Within HSE, tungsten incorporated on the zirconium sublattice (W(Zr)) in cubic ZrV₂O₇ [Pa3̄, cubic] (1 in 4) (remark: doubtful: the moment doesn't fit the electron count, so bands are partly filled on this k-mesh) is found to have a calculated maximum gap around the Fermi energy of 3.276 eV, a calculated energy gap between occupied and unoccupied states of 0.000 eV, a net magnetic moment of the simulation cell (spin only) of 0.500 μB and a largest single-site spin moment (m_max) of 0.181 μB. As measured, undoped ZrV2O7 (Pa-3) has an optical gap of 2.05 eV (ceramic, 298 K, UV-vis absorption).
Cadmium incorporated on the indium sublattice (Cd(In)) in triclinic InAl₅P₂Sb₄ [P1, triclinic] (1 in 4) was studied in r²SCAN, where its lattice constant a equals 4.198 Å, its b-axis length equals 8.526 Å, its unit cell dimension c equals 9.551 Å, its average bond length at the dopant site (4 nearest neighbors) equals 2.696 Å and its relative change in volume per atom equals -0.347 %.
A neutral phosphorus vacancy defect (v(P)) (next to 4 In) in trigonal In₂AlPSb₂ [P3m1, trigonal] (48-atom cell, from the pure elements) was studied in PBEsol+D3(BJ) (remark: doubtful: it includes the strain energy of another functional's geometry), where its energy of formation equals 1.77 eV.
Within PET-OMat-S (machine-learned potential), the tetragonal Pd₄Te(001) surface [P4̄2₁c, tetragonal] (11.5 Å film) is found to have a surface energy of 0.91 J/m2.